* ordered BiSbS1.5Te1.5 (C2/m): optB88-vdW (remark: doubtful: the gap is so narrow that the bands may be inverted) effective mass of electrons 0.15 m_e
* ordered In0.4Al0.2Ga0.4As (P1): PBE effective mass of electrons 0.03 m_e
* Al3In3SbP2As3 (P31m): LDA effective mass of electrons 0.04 m_e
* Sc3In3Y2N8 (Pm): PBEsol effective mass of electrons 0.26 m_e
* ordered Zn0.5Cd0.5Sc2O4 (R3m): PBE effective mass of electrons 0.53 m_e
* TiPbCl3I3 (P3): LDA (remark: doubtful) effective mass of electrons 4.58 m_e
* AsSbI6 (R3), sheet, 2 layers: PBEsol+D3(BJ) effective mass of electrons 0.37 m_e
* GaY2N3 (R3): PBEsol effective mass of electrons 0.32 m_e
* yttrium niobate (YNbO4) (P2/c): LDA effective mass of electrons 1.86 m_e
* Sn2S3Se (Cm), sheet, 2 layers: r2SCAN+rVV10 (remark: doubtful) effective mass of electrons 0.37 m_e
* SnSiC2 (P3m1): GLLB-SC effective mass of electrons 0.38 m_e
* ordered ZnS0.4Te0.6 (R3m): PBEsol effective mass of electrons 0.10 m_e
* GaAl3Sb2As2 (Amm2): optB88-vdW (remark: doubtful) effective mass of electrons 0.07 m_e
* WMoTe4 (Pmmn): LDA (remark: doubtful) effective mass of electrons 0.47 m_e
* ordered Ca5Zn0.5Cd0.5O6 (C2/m): revPBE+D3(BJ) effective mass of electrons 0.44 m_e
* Pt3Ni3Zr4Hf2Ge6 (P-4m2): r²SCAN effective mass of electrons 0.62 m_e
* InGa3P3Sb (P1): PBEsol effective mass of electrons 0.07 m_e
* ordered Sn0.5Si0.5SSe (P1): revPBE (remark: doubtful) effective mass of electrons 0.40 m_e
* ordered In0.75Ga0.25P (P-43m): GLLB-SC effective mass of electrons 0.10 m_e
* Sn2CdCl6 (P-31m): LDA (VWN) effective mass of electrons 0.37 m_e
* ordered Mg0.25Cd0.25Zn0.25Hg0.25Te (Aem2): PBE effective mass of electrons 0.06 m_e
* ordered Al0.5Ga0.5P (Cm): WC (remark: doubtful) effective mass of electrons 0.35 m_e
* BiPb3Sb5Te12, two-dimensional crystal: PBEsol effective mass of electrons 0.09 m_e
* ordered AlAs0.25P0.75 (P-43m): LAK effective mass of electrons 0.32 m_e